Task: estimate the HSE06 result for the Ta$_{i}$ defect in baddeleyite-type hafnium oxide (charge -2, spin 1/2, about C1 symmetry, nucleus: Hf with 7 O at 2.11 to 2.27 Å, 3.23 Å from the atom with the most spin) (remark: hardly checked against measurements for such a metal; this charge is never the stable one; the orbital term is left out, and may be large; the isotropic part lacks core polarization).
Answer: Hf-177 isotropic HFCC 1.47 MHz and b(¹⁷⁷Hf) in A∥ = a + 2b 4.06 MHz